Computed values

Calculations on As2S2Se in R-3m (under biaxial strain of -0.75% in the (0001) plane) with rev-vdW-DF2 yield an elastic strain energy of 1.019 meV/atom and a mean biaxial stress (tension positive) of -0.998 GPa.